DFT results

Formula, System, Theory, Remark, Result
a-InGaZnO4 at a low density of 5.24 g/cm³, "Ga atom (neighbours O at 1.84, 1.85, 1.89 and 1.97 Å; nearest metal In at 3.06 Å; 1.76 Å from the defect) at an O vacancy (charge +1; the missing O was bonded to 2 Ga and 1 Zn; nearest metals Ga at 1.8 Å, Ga at 1.8 Å, Zn at 2.2 Å, Ga at 3.2 Å and In at 3.4 Å)", r²SCAN, not checked against measurements; a learned potential made the glass; this method's Ga and In couplings were 30 to 70% too small in two measured radicals; the isotropic part lacks core polarization; this form is never the stable one in HSE06, isotropic ⁶⁹Ga hyperfine interaction A_iso 327 MHz; ⁶⁹Ga principal HFCC (smallest in magnitude) 305 MHz; intermediate-magnitude principal value of the ⁶⁹Ga hyperfine tensor 308 MHz; ⁶⁹Ga hyperfine coupling A_zz (largest-magnitude principal value) 367 MHz
amorphous In-Ga mixed oxide with a molar In-to-Ga ratio of 1:1, "Ga atom (neighbours O at 1.81, 1.83 and 1.90 Å; nearest metal Ga at 2.88 Å; 1.77 Å from the defect) with the most spin in its sphere at an O vacancy (charge +1; the missing O was bonded to 1 In and 2 Ga; nearest metals Ga at 1.8 Å, Ga at 1.9 Å, In at 2.3 Å, In at 3.5 Å and Ga at 3.6 Å)", LAK on r2SCAN geometries, not checked against measurements; a learned potential made the glass; the isotropic part lacks core polarization; this form is never the stable one in HSE06, isotropic ⁶⁹Ga hyperfine interaction A_iso 1078 MHz; ⁶⁹Ga principal HFCC (smallest in magnitude) 1017 MHz; intermediate-magnitude principal value of the ⁶⁹Ga hyperfine tensor 1022 MHz; ⁶⁹Ga hyperfine coupling A_zz (largest-magnitude principal value) 1194 MHz
amorphous Ga-Zn mixed oxide with a molar Ga-to-Zn ratio of 1:5, "Ga atom (neighbours O at 1.86, 1.86 and 1.87 Å; nearest metal Zn at 2.96 Å; 1.63 Å from the defect) with the most spin in its sphere at an O vacancy (charge +1; the missing O was bonded to 2 Ga and 1 Zn; nearest metals Ga at 1.6 Å, Zn at 2.0 Å, Ga at 2.9 Å, Zn at 3.0 Å and Ga at 3.4 Å)", HSE06 on r2SCAN geometries, not checked against measurements; a learned potential made the glass; this method's Ga and In couplings were 30 to 70% too small in two measured radicals; the isotropic part lacks core polarization; this form is never the stable one in HSE06, isotropic ⁶⁹Ga hyperfine interaction A_iso 2006 MHz; ⁶⁹Ga principal HFCC (smallest in magnitude) 1932 MHz; intermediate-magnitude principal value of the ⁶⁹Ga hyperfine tensor 1935 MHz; ⁶⁹Ga hyperfine coupling A_zz (largest-magnitude principal value) 2152 MHz
amorphous-phase Ga2O3, "Ga atom (neighbours O at 1.90, 1.92, 1.95, 1.99 and 2.01 Å; nearest metal Ga at 2.83 Å; 4.2 Å from the defect) at interstitial H (charge 0; as H on metal; nearest metals Ga at 1.8 Å, Ga at 2.2 Å, Ga at 2.6 Å, Ga at 2.8 Å and Ga at 3.4 Å)", r²SCAN, a learned potential made the glass; this method's Ga and In couplings were 30 to 70% too small in two measured radicals; the isotropic part lacks core polarization; this form is never the stable one in HSE06, isotropic ⁶⁹Ga hyperfine interaction A_iso 12.2 MHz; ⁶⁹Ga principal HFCC (smallest in magnitude) 11.0 MHz; intermediate-magnitude principal value of the ⁶⁹Ga hyperfine tensor 11.0 MHz; ⁶⁹Ga hyperfine coupling A_zz (largest-magnitude principal value) 14.7 MHz
amorphous Ga-Zn mixed oxide with a molar Ga-to-Zn ratio of 2:1, "Ga atom (neighbours O at 1.86, 1.88 and 1.91 Å; nearest metal Zn at 2.81 Å; 1.92 Å from the defect) with the most spin in its sphere at an O vacancy (charge +1; the missing O was bonded to 2 Ga and 1 Zn; nearest metals Ga at 1.9 Å, Zn at 2.3 Å, Ga at 2.4 Å, Ga at 2.9 Å and Ga at 3.3 Å)", HSE06 on r2SCAN geometries, not checked against measurements; a learned potential made the glass; this method's Ga and In couplings were 30 to 70% too small in two measured radicals; the isotropic part lacks core polarization; this form is never the stable one in HSE06, isotropic ⁶⁹Ga hyperfine interaction A_iso 2638 MHz; ⁶⁹Ga principal HFCC (smallest in magnitude) 2563 MHz; intermediate-magnitude principal value of the ⁶⁹Ga hyperfine tensor 2565 MHz; ⁶⁹Ga hyperfine coupling A_zz (largest-magnitude principal value) 2784 MHz
a-InGaZnO (In:Ga:Zn = 1:3:6), "Ga atom (neighbours O at 1.78, 1.78 and 1.86 Å; nearest metal Zn at 3.03 Å; 1.82 Å from the defect) with the most spin in its sphere at an O vacancy (charge +1; the missing O was bonded to 1 Ga and 3 Zn; nearest metals Ga at 1.8 Å, Zn at 1.9 Å, Zn at 2.1 Å, Zn at 2.6 Å and Zn at 3.3 Å)", LAK on r2SCAN geometries, not checked against measurements; a learned potential made the glass; the isotropic part lacks core polarization; this form is never the stable one in HSE06, isotropic ⁶⁹Ga hyperfine interaction A_iso 555 MHz; ⁶⁹Ga principal HFCC (smallest in magnitude) 509 MHz; intermediate-magnitude principal value of the ⁶⁹Ga hyperfine tensor 513 MHz; ⁶⁹Ga hyperfine coupling A_zz (largest-magnitude principal value) 643 MHz
amorphous Ga-Zn mixed oxide with a molar Ga-to-Zn ratio of 5:1, "Ga atom (neighbours O at 1.85, 1.92, 1.94, 2.01 and 2.02 Å; nearest metal Ga at 3.01 Å; 4.06 Å from the defect) at an O vacancy (charge +1; the missing O was bonded to 3 Ga; nearest metals Ga at 1.5 Å, Ga at 1.9 Å, Ga at 2.2 Å, Ga at 3.2 Å and Ga at 3.6 Å)", LAK on r2SCAN geometries, not checked against measurements; a learned potential made the glass; the isotropic part lacks core polarization; this form is never the stable one in HSE06, isotropic ⁶⁹Ga hyperfine interaction A_iso 26.4 MHz; ⁶⁹Ga principal HFCC (smallest in magnitude) 23.8 MHz; intermediate-magnitude principal value of the ⁶⁹Ga hyperfine tensor 24.2 MHz; ⁶⁹Ga hyperfine coupling A_zz (largest-magnitude principal value) 31.2 MHz
amorphous In-Ga mixed oxide with a molar In-to-Ga ratio of 1:5, "Ga atom (neighbours O at 1.82, 1.89 and 1.91 Å; nearest metal Ga at 2.89 Å; 1.87 Å from the defect) with the most spin in its sphere at an O vacancy (charge +1; the missing O was bonded to 4 Ga; nearest metals Ga at 1.9 Å, Ga at 2.1 Å, Ga at 2.4 Å, Ga at 2.4 Å and Ga at 3.2 Å)", r²SCAN, not checked against measurements; a learned potential made the glass; this method's Ga and In couplings were 30 to 70% too small in two measured radicals; the isotropic part lacks core polarization; this form is never the stable one in HSE06, isotropic ⁶⁹Ga hyperfine interaction A_iso 2501 MHz; ⁶⁹Ga principal HFCC (smallest in magnitude) 2428 MHz; intermediate-magnitude principal value of the ⁶⁹Ga hyperfine tensor 2431 MHz; ⁶⁹Ga hyperfine coupling A_zz (largest-magnitude principal value) 2644 MHz
a-InGaZnO (In:Ga:Zn = 1:3:2), metal with the most spin at an O vacancy (charge +1), HSE06 on r2SCAN geometries, not checked against measurements; a learned potential made the glass; this method's Ga and In couplings were 30 to 70% too small in two measured radicals; the isotropic part lacks core polarization; such forms are almost never the stable ones; some sites may ionize in a larger cell, isotropic ⁶⁹Ga hyperfine coupling (mean over 25 sites where that is Ga) 1673 MHz; isotropic ⁶⁹Ga hyperfine coupling (lowest of 25 sites where that is Ga) 679 MHz; isotropic ⁶⁹Ga hyperfine coupling (highest of 25 sites where that is Ga) 3077 MHz; scatter (1σ) of the isotropic ⁶⁹Ga hyperfine coupling (over 25 sites where that is Ga) 742 MHz
amorphous In-Ga mixed oxide with a molar In-to-Ga ratio of 1:2, "Ga atom (neighbours O at 1.84, 1.87, 1.88 and 1.89 Å; nearest metal In at 2.95 Å; 4.27 Å from the defect) at an O vacancy (charge +1; the missing O was bonded to 1 In and 2 Ga; nearest metals Ga at 1.5 Å, Ga at 1.9 Å, In at 2.4 Å, Ga at 3.5 Å and Ga at 3.5 Å)", HSE06 on r2SCAN geometries, not checked against measurements; a learned potential made the glass; this method's Ga and In couplings were 30 to 70% too small in two measured radicals; the isotropic part lacks core polarization; this form is never the stable one in HSE06, isotropic ⁶⁹Ga hyperfine interaction A_iso 119 MHz; ⁶⁹Ga principal HFCC (smallest in magnitude) 114 MHz; intermediate-magnitude principal value of the ⁶⁹Ga hyperfine tensor 114 MHz; ⁶⁹Ga hyperfine coupling A_zz (largest-magnitude principal value) 129 MHz
amorphous Ga-Zn mixed oxide with a molar Ga-to-Zn ratio of 1:1, "Ga atom (neighbours O at 1.87, 1.89, 1.91, 1.96 and 2.14 Å; nearest metal Zn at 2.78 Å; 4.55 Å from the defect) at an O vacancy (charge +1; the missing O was bonded to 1 Ga and 3 Zn; nearest metals Ga at 1.9 Å, Zn at 2.5 Å, Zn at 2.6 Å, Zn at 2.7 Å and Ga at 3.6 Å)", HSE06 on r2SCAN geometries, not checked against measurements; a learned potential made the glass; this method's Ga and In couplings were 30 to 70% too small in two measured radicals; the isotropic part lacks core polarization; this form is never the stable one in HSE06, isotropic ⁶⁹Ga hyperfine interaction A_iso 71.1 MHz; ⁶⁹Ga principal HFCC (smallest in magnitude) 67.3 MHz; intermediate-magnitude principal value of the ⁶⁹Ga hyperfine tensor 67.8 MHz; ⁶⁹Ga hyperfine coupling A_zz (largest-magnitude principal value) 78.0 MHz
a-InGaZnO (In:Ga:Zn = 1:2:1), "Ga atom (neighbours O at 1.81, 1.85, 1.90 and 1.92 Å; nearest metal Ga at 2.73 Å; 4.51 Å from the defect) at an O vacancy (charge +1; the missing O was bonded to 1 In and 2 Ga; nearest metals In at 1.7 Å, Ga at 2.0 Å, Ga at 2.0 Å, Ga at 3.6 Å and Ga at 3.8 Å)", r²SCAN, not checked against measurements; a learned potential made the glass; this method's Ga and In couplings were 30 to 70% too small in two measured radicals; the isotropic part lacks core polarization; this form is never the stable one in HSE06, isotropic ⁶⁹Ga hyperfine interaction A_iso 46.2 MHz; ⁶⁹Ga principal HFCC (smallest in magnitude) 44.5 MHz; intermediate-magnitude principal value of the ⁶⁹Ga hyperfine tensor 44.6 MHz; ⁶⁹Ga hyperfine coupling A_zz (largest-magnitude principal value) 49.4 MHz
amorphous In-Ga-Zn oxide (In:Ga:Zn = 1:1:2), "Ga atom (neighbours O at 1.79, 1.81 and 1.82 Å; nearest metal In at 2.85 Å; 1.85 Å from the defect) with the most spin in its sphere at an O vacancy (charge +1; the missing O was bonded to 1 In and 2 Ga; nearest metals Ga at 1.8 Å, In at 2.3 Å, Ga at 3.0 Å, Zn at 3.1 Å and Ga at 3.4 Å)", r²SCAN, not checked against measurements; a learned potential made the glass; it may ionize in a larger cell; this method's Ga and In couplings were 30 to 70% too small in two measured radicals; the isotropic part lacks core polarization; this form is never the stable one in HSE06, isotropic ⁶⁹Ga hyperfine interaction A_iso 1072 MHz; ⁶⁹Ga principal HFCC (smallest in magnitude) 1024 MHz; intermediate-magnitude principal value of the ⁶⁹Ga hyperfine tensor 1026 MHz; ⁶⁹Ga hyperfine coupling A_zz (largest-magnitude principal value) 1167 MHz
amorphous In-Ga-Zn oxide (In:Ga:Zn = 5:1:6), "Ga atom (neighbours O at 1.78, 1.84, 1.84 and 1.90 Å; nearest metal Zn at 2.82 Å; 3.33 Å from the defect) at interstitial H (charge 0; as H on metal; nearest metals Zn at 1.7 Å, Zn at 1.7 Å, In at 3.0 Å, Ga at 3.3 Å and Zn at 3.7 Å)", HSE06 on r2SCAN geometries, a learned potential made the glass; the structure isn't a minimum in HSE06; this method's Ga and In couplings were 30 to 70% too small in two measured radicals; the isotropic part lacks core polarization; this form is never the stable one in HSE06, isotropic ⁶⁹Ga hyperfine interaction A_iso -15.7 MHz; ⁶⁹Ga principal HFCC (smallest in magnitude) -15.2 MHz; intermediate-magnitude principal value of the ⁶⁹Ga hyperfine tensor -15.4 MHz; ⁶⁹Ga hyperfine coupling A_zz (largest-magnitude principal value) -16.3 MHz
amorphous In-Ga-Zn oxide (In:Ga:Zn = 1:4:1), "Ga atom (neighbours O at 1.82, 1.83 and 1.91 Å; nearest metal Ga at 3.07 Å; 1.82 Å from the defect) with the most spin in its sphere at an O vacancy (charge +1; the missing O was bonded to 1 Ga and 2 Zn; nearest metals Ga at 1.8 Å, Zn at 2.0 Å, Zn at 2.3 Å, Ga at 3.2 Å and Ga at 3.5 Å)", LAK on r2SCAN geometries, not checked against measurements; a learned potential made the glass; the isotropic part lacks core polarization; this form is never the stable one in HSE06, isotropic ⁶⁹Ga hyperfine interaction A_iso 1949 MHz; ⁶⁹Ga principal HFCC (smallest in magnitude) 1882 MHz; intermediate-magnitude principal value of the ⁶⁹Ga hyperfine tensor 1883 MHz; ⁶⁹Ga hyperfine coupling A_zz (largest-magnitude principal value) 2083 MHz